[r2SCAN+rVV10] 2L MgBr₂ (antiparallel, AbC CbA), sites lettered from the bottom, anions in capitals (remark: not checked against measurements): ΔE vs. AbC AcB stacking = 50.86 meV per unit cell, vertical distance between the nearest atomic planes of adjacent layers = 3.904 Å
[LDA] SnSSe (Se-Sn-S from the bottom) on SnS₂ bilayer in AbC CbA stacking, sites lettered from the bottom, anions in capitals, strained to a common lattice (remark: not checked against measurements): ΔE vs. AbC AcB stacking = 87.97 meV per unit cell, vertical distance between the nearest atomic planes of adjacent layers = 3.704 Å, Δφ (electrostatic potential in vacuum, above minus below) = -318.8 mV
[LDA] an antiparallel bilayer of CdI2-type ZnBr2 on SnSe2 in AbC BaC stacking, sites lettered from the bottom, anions in capitals, strained to a common lattice (remark: not checked against measurements): ΔE vs. AbC AcB stacking = 3.82 meV per unit cell, vertical distance between the nearest atomic planes of adjacent layers = 3.060 Å, Δφ (electrostatic potential in vacuum, above minus below) = 128.3 mV, interlayer shear frequency ω_S in the rigid-layer model = 14.7 cm-1, wavenumber of the rigid-layer breathing mode = 27.5 cm-1
[rev-vdW-DF2] bilayer of BiTeCl (Cl-Bi-Te from the bottom) on BiTeCl (Te-Bi-Cl from the bottom) midway between AbC AcB and AbC BaC stacking, sites lettered from the bottom, anions in capitals (remark: not checked against measurements; sensitive to the choice of valence shells): ΔE vs. AbC AcB stacking = 24.33 meV per unit cell, vertical distance between the nearest atomic planes of adjacent layers = 2.873 Å
[rev-vdW-DF2] bilayer of SnSSe (S-Sn-Se from the bottom) midway between AbC AcB and AbC BaC stacking, sites lettered from the bottom, anions in capitals (remark: not checked against measurements; sensitive to the choice of valence shells): ΔE vs. AbC AcB stacking = 16.56 meV per unit cell, vertical distance between the nearest atomic planes of adjacent layers = 3.083 Å
[LDA] bilayer of BiTeI (Te-Bi-I from the bottom) in AbC BaC stacking, sites lettered from the bottom, anions in capitals (remark: not checked against measurements): ΔE vs. AbC AcB stacking = -5.03 meV per unit cell, vertical distance between the nearest atomic planes of adjacent layers = 2.999 Å, Δφ (electrostatic potential in vacuum, above minus below) = -685.9 mV, interlayer shear frequency ω_S in the rigid-layer model = 14.0 cm-1, wavenumber of the rigid-layer breathing mode = 24.1 cm-1
[r2SCAN+rVV10] SnSSe/ZrS₂ heterobilayer (SnSSe on top, Se-Sn-S from the bottom) with the top layer slid 7/12 of the long cell diagonal from AbC CbA stacking, sites lettered from the bottom, anions in capitals, strained to a common lattice, AbC AcB is at 1/3 (remark: not checked against measurements): ΔE vs. AbC AcB stacking = 17.89 meV per unit cell, vertical distance between the nearest atomic planes of adjacent layers = 3.214 Å, Δφ (electrostatic potential in vacuum, above minus below) = -271.6 mV
[rev-vdW-DF2] an antiparallel bilayer of MgCl2 on ZrS2 in AbC CbA stacking, sites lettered from the bottom, anions in capitals, strained to a common lattice (remark: not checked against measurements): ΔE vs. AbC AcB stacking = 55.42 meV per unit cell, vertical distance between the nearest atomic planes of adjacent layers = 3.579 Å, Δφ (electrostatic potential in vacuum, above minus below) = 117.8 mV
[HSE06-D3(BJ) on r2SCAN+rVV10 geometries] HfSe₂-supported SnSSe layer (S-Sn-Se bottom to top) in the registry halfway between AbC AcB and AbC BaC, sites lettered from the bottom, anions in capitals, strained to a common lattice (remark: not checked against measurements; sensitive to the layer spacing, which this method didn't relax): ΔE vs. AbC AcB stacking = 29.29 meV per unit cell
[LDA] a bilayer of PtSSe (S-Pt-Se from the bottom) on ZrS2 midway between AbC AcB and AbC BaC stacking, sites lettered from the bottom, anions in capitals, strained to a common lattice (remark: not checked against measurements): ΔE vs. AbC AcB stacking = 22.03 meV per unit cell, vertical distance between the nearest atomic planes of adjacent layers = 2.878 Å, Δφ (electrostatic potential in vacuum, above minus below) = 618.3 mV
[LDA] HfS₂-supported HfSSe layer (Se-Hf-S bottom to top) in the registry halfway between AbC AcB and AbC BaC, sites lettered from the bottom, anions in capitals, strained to a common lattice (remark: not checked against measurements): ΔE vs. AbC AcB stacking = 13.69 meV per unit cell, vertical distance between the nearest atomic planes of adjacent layers = 3.025 Å, Δφ (electrostatic potential in vacuum, above minus below) = 43.4 mV
[optB86b-vdW] ZrSSe (Se-Zr-S from the bottom) on ZrS₂ bilayer in AbC CbA stacking, sites lettered from the bottom, anions in capitals, strained to a common lattice (remark: not checked against measurements; sensitive to the choice of valence shells): ΔE vs. AbC AcB stacking = 65.68 meV per unit cell, vertical distance between the nearest atomic planes of adjacent layers = 3.523 Å